compound; symmetry; case; method; remark; result
Y2SeS2; Pnma, orthorhombic; -; DFT-r2SCAN; -; "crystal density 4.69 g/cm³; E_hull (compound itself excluded from the hull) 35 meV per atom; cohesive energy per atom 5.64 eV per atom"
Cr5BeB4; P4/m; -; DFT-r2SCAN; -; "critical shear strain γ_c at peak stress 25 %; theoretical shear strength of the (001) planes in the a direction 47.0 GPa"
Fe5Si; P-3m1; (11-20) surface; DFT-r2SCAN; -; surface energy σ 2.27 J/m2
Al4CdSb4S; I-4, tetragonal; -; the RPA on the bulk modulus (on r²SCAN's orbitals); -; bulk modulus K calculated within the RPA 57.9 GPa
Zr2Se3; C2/m; -; the RPA on formation and cohesion (on r²SCAN's orbitals); -; RPA atomization energy per atom 5.33 eV per atom
MnO2 (manganese dioxide); I4/m, tetragonal; -; r²SCAN+U; -; "shear modulus 51 GPa; elastic modulus (E) 136 GPa"
In4RuTm5; P4/mmm, tetragonal; -; DFT-r2SCAN; 4f moments left out; total magnetic moment per atom 0.02 μB/atom
W3Ta; Immm, orthorhombic; -; DFT-r2SCAN; -; ΔE_f -0.09 eV per atom